Simulation summary

crystal & space group & method & superconducting transition temperature from isotropic Eliashberg theory [K] \\
\hline
CsSrHg4 & P6/mmm & isotropic Eliashberg theory in r2SCAN & 0.7 \\